Q: What does r2SCAN give for MoCo5RhGa in Pmmm (remark: doubtful: the reference from which the result counts may be unsound)?
A: The E_form is 0.03 eV atom⁻¹.

Q: What does PET-OMAD-S (machine-learned potential) give for monoclinic AlIn4P2Sb3 in Cm, No. 8?
A: The cell volume per atom is 29.4 A^3/atom.